titanium on the zinc site with added hydrogen near the interface of a-Al$_{2}$O$_{3}$ on a-InGaZn$_{4}$O$_{7}$, distance from interface 1 into the amorphous InGaZn$_{4}$O$_{7}$: 2.3 Å / HSE (remark: one site in one model; one charge is only metastable; the glass itself may hold the carrier; includes a wider rearrangement of the stack; a lower state of another sort isn't counted; this method missed its lab check) / E(+3/+1) − E$_{V}$, with E$_{V}$ of amorphous InGaZn$_{4}$O$_{7}$: 2.50 eV
oxygen vacancy (V_O) close to the interface between amorphous HfO$_{2}$ and amorphous InGaZn$_{4}$O$_{7}$, site with 1 Ga, 1 In and 2 Zn neighbors in amorphous InGaZn$_{4}$O$_{7}$, 6.6 Å away from interface 2 / HSE (remark: one site in one model; one charge is only metastable; the glass itself may hold the carrier; a lower structure may be missing; this method missed its lab check) / E(+2/+1) − E$_{V}$, with E$_{V}$ of amorphous InGaZn$_{4}$O$_{7}$: 3.14 eV / (+2/+1) charge transition level below the CBM of amorphous InGaZn$_{4}$O$_{7}$: -0.67 eV / E(+2/+1) − E$_{V}$, with E$_{V}$ of amorphous HfO$_{2}$: 3.18 eV / (+2/+1) charge transition level below the CBM of amorphous HfO$_{2}$: 2.38 eV / E(+2/0) − E$_{V}$, with E$_{V}$ of amorphous InGaZn$_{4}$O$_{7}$: 2.56 eV / (+2/0) charge transition level below the CBM of amorphous InGaZn$_{4}$O$_{7}$: -0.08 eV